Crystal & System & Theory & Remark & a$_{iso}$(²⁷Al) [MHz] & b(²⁷Al) = (A$_{∥}$ − A$_{iso}$)/2 [MHz] \\
\hline
aluminum nitride AlN & (C$_{N}$–Zn$_{Al}$) defect complex, charge -1, spin 1/2, about C3v symmetry, nucleus: Al with 4 N at 1.85 to 1.90 Å, 3.74 Å from the atom with the most spin, mean of 6 alike & HSE06 & the isotropic part lacks core polarization & -1.21 & 0.32 \\
4H-CSi & (Al$_{Si}$–F$_{i}$) defect complex, 4H polytype, charge -1, spin 1/2, on the hexagonal site of Si, about C1 symmetry, nucleus: Al with 1 F at 1.77 Å and 3 C at 1.94 to 1.99 Å, part of the defect, 2.44 Å from the atom with the most spin & r²SCAN on HSE06 geometries & this charge is never the stable one; the isotropic part lacks core polarization & -15.1 & 6.27 \\